Calculated properties

- NiY2Te (Cmcm, No. 63): r²SCAN Re εr at 633 nm wavelength 5.7, imaginary part of the dielectric constant at a wavelength of 633 nm 10
- Ir2CoFe (I-4m2, No. 119): r²SCAN bare intraband plasma frequency ħω_p 4.68 eV, minimum unscreened ħω_p over polarizations 4.18 eV, solar energy absorption of an opaque layer 32 %, daylight transmittance of a 10 nm film 9 %, width of the photon-energy range with hyperbolic dispersion 0.00 eV, average interband contribution to Im(ε) in the 800–2500 nm range 62
- GaLa5 (C2/m, No. 12): r²SCAN saturation magnetisation μ_0M_s 0.017 T, spin polarization P at the Fermi energy -3 %
- NiZrHfSi2 (C2/m, No. 12): r²SCAN density of states at the Fermi energy including spin-orbit interaction 0.60 per eV per atom, E_coh with spin-orbit coupling 6.02 eV/atom
- Ta3K2Cl9 (C2/m, No. 12): r2SCAN+rVV10 elastic constant C46 -0.6 GPa
- Fe4VMg (F-43m, No. 216): r²SCAN enthalpy of formation 0.03 eV/atom
- Al3TlCs2F12 (R-3m, No. 166): r²SCAN me* 1.90 m_0
- SnGa (Cmcm, No. 63): r²SCAN bare intraband plasma frequency ħω_p 9.26 eV, minimum unscreened ħω_p over polarizations 8.76 eV, lowest bulk plasmon energy 13.54 eV, −Re(ε)/Im(ε) at a wavelength of 633 nm 1.3, solar energy absorption of an opaque layer 14 %, daylight transmittance of a 10 nm film 10 %
- C13H14FIN2 (P-1, No. 2): r2SCAN+rVV10 me* 7.70 m_0
- In4Rh3 (R-3m, No. 166): r²SCAN Rh 4d PDOS at EF (states/eV/Rh atom) 0.60, In 5s PDOS at EF (states/eV/In atom) 0.041, In 5p PDOS at EF (states/eV/In atom) 0.28
- Pd8Mn2S (P4/mmm, No. 123): r²SCAN mean Bader charge on manganese atoms 0.97 e, mean Bader charge on palladium atoms -0.20 e, mean Bader charge on sulfur atoms -0.37 e
- Ga2InZr5 (I4/mcm, No. 140): r²SCAN Ga quadrupolar coupling constant CQ (absolute value) 17.2 MHz, highest zero-field quadrupole resonance frequency of the Ga nuclei 9.68 MHz